Calculated properties

We ran DFT (PBE) on Ag3Cu3Al2 (space group Pm) (lattice fixed to that of Ag3Cu3Sn2) and found that its DOS near E_F (about ±0.2 eV) is 0.328 states/eV per atom.

We ran DFT (PBE) on BaMnGe (space group P4/nmm) (-2.4% (001) biaxial strain) and found that its calculated bandgap energy is 0.00 eV.

When Ba2SrTi3O9 (space group Cmmm) (pressure: 12 GPa) is calculated with r2SCAN meta-GGA (remark: doubtful), the harmonic mean of the directional hole effective masses is 1.135 mₑ.

We ran AM05 on WC-type molybdenum monocarbide and found that its DOS near E_F (about ±0.2 eV) is 0.207 states/eV per atom and its Fermi velocity averaged over the Fermi surface is 5.815 10⁵ m/s.